Computed values

vdW-DF-cx predicts that a tetragonal ordered Mg0.5Zn0.5La(110) slab (P4/mmm) (5.3 Å slab) has a N(E) within ~0.2 eV of E_F of 0.919 states/eV per atom. r2SCAN predicts that the (001) surface of Hf2ZnC (Cmcm) (4.5 Å film) has a N(E) within ~0.2 eV of E_F of 0.599 states/eV per atom. r2SCAN predicts that a tetragonal InGa2Sn(101) slab (P4/nmm) (8.2 Å slab) has a N(E) within ~0.2 eV of E_F of 0.473 states/eV per atom. r2SCAN+SOC gives a tetragonal ScHfCu(110) slab (I4mm) (4.4 Å slab) a N(E) within ~0.2 eV of E_F of 0.846 states/eV per atom. PBEsol+SOC predicts that a cubic CmO2(311) slab (Fm-3m) (9.7 Å slab) (remark: doubtful) has a N(E) within ~0.2 eV of E_F of 0.664 states/eV per atom. HSE06 predicts that a tetragonal VWPd4(110) slab (P4/mmm) (3.9 Å slab) (remark: doubtful) has a N(E) within ~0.2 eV of E_F of 0.495 states/eV per atom. r2SCAN predicts that a (10-10)-oriented film of Ta2NbP3 (~10 Å thick ({11-20} of the parent hexagonal lattice), outermost Ta replaced by Ti) has a N(E) within ~0.2 eV of E_F of 0.619 states/eV per atom. r2SCAN gives hexagonal MgCu2In (P63/mmc) a N(E) within ~0.2 eV of E_F of 0.277 states/eV per atom.